Q: What does GGA-PBEsol give for YScAlInN4 (Pmm2)?
A: The hole mass (harmonic mean over directions) is 0.590 m_e and the highest zone-centre vibration of the computed cell is 649.1 cm⁻¹.

Q: What does PBE+D3(BJ) give for an isolated sheet of gallium monosulfide (GaS) (R-3m) (2-layer stack)?
A: The hole mass (harmonic mean over directions) is 4.126 m_e.

Q: What does GGA-PBE give for scandium yttrium indium oxide (Sc2YInO6) (R3) (remark: doubtful)?
A: The hole mass (harmonic mean over directions) is 2.980 m_e.

Q: What does LDA give for In2GaB3N6 (P-6)?
A: The hole mass (harmonic mean over directions) is 1.238 m_e.

Q: What does PBE+D3(BJ) give for PbSi2N4 (Pm) (remark: doubtful)?
A: The hole mass (harmonic mean over directions) is 2.412 m_e.

Q: What does r2SCAN+D3(BJ) give for an isolated sheet of W2Se3S (Cm) (1 layer thick)?
A: The hole mass (harmonic mean over directions) is 0.416 m_e.

Q: What does LDA give for a sheet of CdZnCl2Br2 (Cm) (1 layer)?
A: The hole mass (harmonic mean over directions) is 0.806 m_e.

Q: What does WC give for Na8Se3S (Pm-3m)?
A: The hole mass (harmonic mean over directions) is 0.782 m_e.

Task: estimate the LDA result for an isolated sheet of cadmium dichloride (CdCl2) (P-4m2) (3-layer stack).
Answer: hole mass (harmonic mean over directions) 0.974 m_e

Q: What does PBE+D3(BJ) give for an isolated sheet of In4Te2SeS (Pm) (2-layer stack)?
A: The hole mass (harmonic mean over directions) is 1.650 m_e.

Task: estimate the PBE+D3(BJ) result for Bi2Sb2SeSTe4 (Cm).
Answer: hole mass (harmonic mean over directions) 0.099 m_e

Q: What does GGA-PBE give for Sn5PbS4Se2 (Amm2)?
A: The hole mass (harmonic mean over directions) is 0.125 m_e.

Q: What does r2SCAN+rVV10 give for In4GaP2Sb3 (Cm) (remark: doubtful: the gap is so narrow that the bands may be inverted)?
A: The hole mass (harmonic mean over directions) is 0.058 m_e.

Task: estimate the SCAN result for yttrium lutetium aluminum oxide (YLuAl2O6) (R32).
Answer: hole mass (harmonic mean over directions) 0.901 m_e

Q: What does LDA give for an isolated sheet of Sn2SSe (Amm2) (2-layer stack) (remark: doubtful)?
A: The hole mass (harmonic mean over directions) is 0.125 m_e.

Q: What does GGA-PBEsol give for an isolated sheet of SbGaSe2S?
A: The hole mass (harmonic mean over directions) is 0.397 m_e.

Task: estimate the LDA result for an isolated sheet of Ga4TeSeS2 (Cm) (2-layer stack).
Answer: hole mass (harmonic mean over directions) 0.204 m_e

Task: estimate the PBE+D3(BJ) result for an isolated sheet of Hf3Se5Te (R3) (1 layer thick).
Answer: hole mass (harmonic mean over directions) 0.165 m_e

Task: estimate the GGA-PBE result for ScInSi2O7 (C2).
Answer: hole mass (harmonic mean over directions) 2.401 m_e

Q: What does PBEsol+D3(BJ) give for InGaAl3As5 (Imm2)?
A: The hole mass (harmonic mean over directions) is 0.173 m_e.

Task: estimate the GGA-PBEsol result for cesium lithium gallium chloride (Cs2LiGaCl6) (R-3m).
Answer: hole mass (harmonic mean over directions) 1.573 m_e

Task: estimate the GGA-PBEsol result for magnesium zinc cadmium oxide (MgZn2Cd2O5) (Cm).
Answer: hole mass (harmonic mean over directions) 0.327 m_e and energy of mixing from MgZn4O5 and MgCd4O5 in the Cm structure 9.052 meV/atom

Q: What does GGA-PBE give for Mo2Se3Te (Cm)?
A: The hole mass (harmonic mean over directions) is 1.052 m_e.

Q: What does r²SCAN give for SnGeTi2O8 (P3) (remark: doubtful)?
A: The hole mass (harmonic mean over directions) is 3.402 m_e.